Calculated properties

r2SCAN+rVV10 gives a bilayer with MgAl2S4 on top of Sb2Te3 an interlayer binding energy of 12.80 meV Å⁻², an interlayer distance d of 3.675 Å and an interfacial dipole of -0.083 eV.

r2SCAN+rVV10 gives a bilayer with HfSSe on top of arsenene an interlayer binding energy of 13.04 meV Å⁻², an interlayer distance d of 3.542 Å and an interfacial dipole of 0.081 eV.

r2SCAN+rVV10 predicts that a bilayer with MoxW1−xTe2 (x = 0.25) on top of MoTeS (remark: unreliable, as it has next to no gap) has an interlayer binding energy of 18.08 meV Å⁻², an interlayer distance d of 3.56 Å and an interfacial dipole of -0.225 eV.

r2SCAN+rVV10 gives a bilayer with In2Se3-oct on top of WSTe (remark: unreliable, as it has next to no gap) an interlayer binding energy of 17.39 meV Å⁻², an interlayer distance d of 3.664 Å and an interfacial dipole of 1.18 eV.